{"formula": "Sn-doped BP (F-43m, 3.12% of B sites substituted, 1.3×10²¹ cm⁻³)", "case": "non-SOC calculation, ordered array of neutral impurities, host at its undoped r2SCAN lattice constants", "xc": "TASK on r²SCAN geometries", "remark": "not checked against measurements", "rigid-band E_F − E_CBM of the pure host at equal electron concentration [eV]": 0.318, "rigid-band DOS at E_F of the host at the same n-type carrier concentration [per eV per cm³]": 6.4e+21}